CCSD(T)//ωB97X-D3(BJ) run on loss of neutral NH₃ on electron ionization of gas-phase Al(NH₃) to leave Al⁺ and 2 free electrons (remark: not checked against measurements; a structure keeps a stray imaginary mode) finished: thermochemical threshold energy at 0 K = 6.45 eV
PBE0-D3(BJ)//ωB97X-D3(BJ) run on GeCl₂(OAc)⁻ + Cl dissociation channel of electron attachment to an isolated GeCl₃(OAc) molecule (remark: not checked against measurements) finished: thermochemical threshold energy at 0 K = 0.07 eV
B2GP-PLYP-D3(BJ)//ωB97X-D3(BJ) run on gas-phase dissociative ionization e⁻ + ZrCpMe2 → ZrCpMe + CH3⁺ + 2 e⁻ (remark: not checked against measurements) finished: thermochemical threshold energy at 0 K = 12.74 eV
r²SCAN-D4//ωB97X-D3(BJ) run on gas-phase dissociative electron attachment e⁻ + Ir(NMe2)3 → Ir(NMe2)2⁻ + NMe2 (remark: not checked against measurements) finished: thermochemical threshold energy at 0 K = 1.95 eV
PBE0-D3(BJ)//ωB97X-D3(BJ) run on gas-phase dissociative ionization e⁻ + Se(NEtMe)(OH) → Se(NEtMe)⁺ + OH + 2 e⁻ (remark: not checked against measurements) finished: thermochemical threshold energy at 0 K = 10.13 eV
r²SCAN-D4//ωB97X-D3(BJ) run on gas-phase ion-pair formation e⁻ + AlCpH2 → AlCpH⁺ + H⁻ + e⁻ (remark: not checked against measurements) finished: thermochemical threshold energy at 0 K = 7.98 eV
ωB97M-V//ωB97X-D3(BJ) run on GaF₂⁻ + F dissociation channel of electron attachment to an isolated GaF₃ molecule (remark: not checked against measurements) finished: thermochemical threshold energy at 0 K = 2.14 eV
PBE0-D3(BJ)//ωB97X-D3(BJ) run on the gas-phase dissociative electron attachment e⁻ + nacnac → CH3NCCHC(CH3)NCH3⁻ + CH3, parent molecule: the neutral radical of the N,N'-dimethyl-2,4-pentanediiminato ligand (remark: not checked against measurements) finished: thermochemical threshold energy at 0 K = 1.60 eV
CCSD(T)//ωB97X-D3(BJ) run on electron-induced heterolytic cleavage CF₃CN → CF₂CN⁺ + F⁻ in the gas phase, parent molecule: trifluoroacetonitrile (remark: not checked against measurements) finished: thermochemical threshold energy at 0 K = 11.20 eV
ωB97M-V//ωB97X-D3(BJ) run on gas-phase electron-impact dissociative ionization e + FeI(CO)₄ → FeI(CO)₃⁺ + CO + 2e (remark: not checked against measurements; far from the other functionals; a ground state's spin is unsure) finished: thermochemical threshold energy at 0 K = 8.48 eV
PBE0-D3(BJ)//ωB97X-D3(BJ) run on gas-phase dissociative electron attachment e⁻ + Ni(EtCp) → Ni⁻ + EtCp (remark: not checked against measurements) finished: thermochemical threshold energy at 0 K = 1.56 eV
ωB97M-V//ωB97X-D3(BJ) run on gas-phase negative ion formation via e⁻ + RhH(OAc)₂ → Rh(OAc)₂ + H⁻ (remark: not checked against measurements) finished: thermochemical threshold energy at 0 K = 1.73 eV
ωB97M-V//ωB97X-D3(BJ) run on gas-phase dissociative electron attachment e⁻ + InMe(O2CH) → In(O2CH)⁻ + CH3 (remark: not checked against measurements) finished: thermochemical threshold energy at 0 K = 0.46 eV
B2GP-PLYP-D3(BJ)//ωB97X-D3(BJ) run on gas-phase ion-pair formation e⁻ + HfCp2(OH)2 → HfCp2(OH)⁺ + OH⁻ + e⁻ (remark: not checked against measurements) finished: thermochemical threshold energy at 0 K = 8.59 eV
ωB97M-V//ωB97X-D3(BJ) run on gas-phase dissociative electron attachment e⁻ + Ir(Me-amd)2 → Ir(Me-amd)⁻ (rearranged) + Me-amd, Me-amd: N,N'-dimethylacetamidinato (remark: not checked against measurements; includes a large, rough spin-orbit shift) finished: thermochemical threshold energy at 0 K = 4.17 eV
PBE0-D3(BJ)//ωB97X-D3(BJ) run on gas-phase dissociative ionization e⁻ + SiMe3(OCH2CF3) → SiMe3 + OCH2CF3⁺ (rearranged) + 2 e⁻ (remark: not checked against measurements) finished: thermochemical threshold energy at 0 K = 12.80 eV
r²SCAN-D4//ωB97X-D3(BJ) run on the gas-phase dissociative electron attachment e⁻ + Al(SH) → Al + SH⁻ (remark: not checked against measurements) finished: thermochemical threshold energy at 0 K = 1.60 eV
B2GP-PLYP-D3(BJ)//ωB97X-D3(BJ) run on gas-phase dissociative ionization e⁻ + MoO2Cl(OEt) → MoOCl(OEt) + O⁺ + 2 e⁻ (remark: not checked against measurements) finished: thermochemical threshold energy at 0 K = 20.29 eV
CCSD(T)//ωB97X-D3(BJ) run on electron-induced heterolytic cleavage of gas-phase CuH into the Cu cation and the H anion (remark: not checked against measurements) finished: thermochemical threshold energy at 0 K = 9.76 eV
r²SCAN-D4//ωB97X-D3(BJ) run on the gas-phase dissociative ionization e⁻ + COF2 → FCO + F⁺ + 2 e⁻ (remark: not checked against measurements) finished: thermochemical threshold energy at 0 K = 22.67 eV
B2GP-PLYP-D3(BJ)//ωB97X-D3(BJ) run on gas-phase dissociative ionization e⁻ + SiH2(vinyl) → SiH2⁺ + C2H3 + 2 e⁻ (remark: not checked against measurements) finished: thermochemical threshold energy at 0 K = 12.15 eV
CCSD(T)//ωB97X-D3(BJ) run on gas-phase dissociative electron attachment e⁻ + AcOMe → CH3OC(O)CH2⁻ + H, parent molecule: methyl acetate (remark: not checked against measurements) finished: thermochemical threshold energy at 0 K = 2.55 eV
CCSD(T)//ωB97X-D3(BJ) run on the gas-phase ion-pair formation e⁻ + In(OiPr) → In⁺ + OiPr⁻ + e⁻ (remark: not checked against measurements) finished: thermochemical threshold energy at 0 K = 7.50 eV
PBE0-D3(BJ)//ωB97X-D3(BJ) run on TaHF₃⁻ + F dissociation channel of electron attachment to an isolated TaHF₄ molecule (remark: not checked against measurements) finished: thermochemical threshold energy at 0 K = 4.88 eV